CH$_3$ on the Si-terminated (112) surface of tetragonal MoSi$_2$ bearing 1.8 C$_6$H$_6$ species per nm², 1.65 nm² cell; rev-vdW-DF2 (remark: an adsorbed state may be short-lived); minimum adsorbate–surface C–Si distance 1.91 Å; adsorbate C–H bond length 1.10 Å
HCO adsorbed on Si-terminated HfSi(210) (axes b < c < a); rev-vdW-DF2; minimum adsorbate–surface C–Si distance 1.91 Å; minimum adsorbate–surface C–Hf distance 2.32 Å; minimum adsorbate–surface O–Hf distance 2.03 Å; adsorbate C–H bond length 1.12 Å; adsorbate C–O bond length 1.38 Å
CH$_3$CCH$_2$/Ti$_5$Si$_3$(0001) with mixed Si/Ti termination; rev-vdW-DF2 (remark: the program warned about an electronic state; some starts fell apart, so it may be short-lived); minimum adsorbate–surface C–Si distance 2.18 Å; minimum adsorbate–surface C–Ti distance 2.10 Å; minimum adsorbate–surface H–Ti distance 1.98 Å; longest intra-adsorbate C-H bond length 1.17 Å; r$_{max}$(C–C), adsorbate-internal bonds 1.52 Å